DFT results

Compound	Symmetry	Case	Method	Cleavage energy [J/m²]
1T-TiSe2	P-3m1	sheet, 1 layer	PBE+D3(BJ)	0.57
trigonal SnSTe	P3m1	isolated sheet, layer count 5	r2SCAN+D3(BJ)	0.33
WMoS2Te2	Cm	sheet, 3 layers	PET-OMAD-S+D3(BJ) (machine-learned potential)	1.17
monoclinic MoSeTe	Cm	isolated sheet, layer count 2	PBE+D3(BJ)	0.62
GeSb2SeTe3	R3m	sheet, 2 layers	optB88-vdW	0.50
monoclinic W3S4Se2	Cm	isolated sheet, layer count 4	MACE-MPA-0+D3(BJ) (machine-learned potential)	0.53
trigonal InGaSe2	P3m1	isolated sheet, 1L	PBE+D3(BJ)	0.30
SnO	Pmn21	sheet, 1 layer	CHGNet 0.3.0+D3(BJ) (machine-learned potential)	0.34
monoclinic SnPtS4	C2/m	isolated sheet, layer count 2	PET-OMat-S+D3(BJ) (machine-learned potential)	0.36
ε-InSe	-	isolated sheet, 1L	PBE+D3(BJ)	0.31
trigonal MoSTe	P-3m1	isolated sheet, 1L	DFT-LDA	0.23
CdSiSeTe2	R3m	sheet, 1 layer	rev-vdW-DF2	0.33
rhombohedral GeBiSbTe4	R3m	isolated sheet, layer count 2	DFT-LDA	0.38
CdI2-type FeBr2	P-3m1	sheet, 5 layers	DFT-LDA	0.22
tetragonal PbZnO2	P4mm	isolated sheet, layer count 3	r2SCAN+rVV10	0.46
monoclinic WMoS3Se	Cm	isolated sheet, 1L	DFT-LDA	0.21